{"formula": "K₂CaUTe₄", "sg": "#10", "xc": "r2SCAN+rVV10", "largest sphere-integrated spin magnetic moment [Bohr magnetons]": 2.15}
{"formula": "Ag₂Sc₂US₆", "sg": "#12", "xc": "r2SCAN", "largest sphere-integrated spin magnetic moment [Bohr magnetons]": 1.89}
{"formula": "Ti3V2Ga3", "sg": "P63/mcm", "xc": "r2SCAN", "largest sphere-integrated spin magnetic moment [Bohr magnetons]": 1.29, "energy difference E_non-AM − EAM between the most stable non-altermagnetic and altermagnetic orders [meV per magnetic atom]": -28}
{"formula": "GdScO₃", "sg": "#194", "xc": "r2SCAN", "largest sphere-integrated spin magnetic moment [Bohr magnetons]": 6.86, "energy difference E_non-AM − EAM between the most stable non-altermagnetic and altermagnetic orders [meV per magnetic atom]": -4.1}
{"formula": "FeGaF₆", "sg": "#148", "xc": "r2SCAN+U", "largest sphere-integrated spin magnetic moment [Bohr magnetons]": 4.12}
{"formula": "D023 MnPd₃", "sg": "#139", "xc": "r2SCAN", "largest sphere-integrated spin magnetic moment [Bohr magnetons]": 4.20, "measured": "ordered moment 4.1 μB (long-period Cu3Au-type superlattice, powder, for Mn, neutron diffraction)"}
{"formula": "Gd3ONS2", "sg": "C2/m", "xc": "r2SCAN", "largest sphere-integrated spin magnetic moment [Bohr magnetons]": 6.87}
{"formula": "FeSc₂NpO₈", "sg": "#65", "xc": "r2SCAN+U", "largest sphere-integrated spin magnetic moment [Bohr magnetons]": 3.95}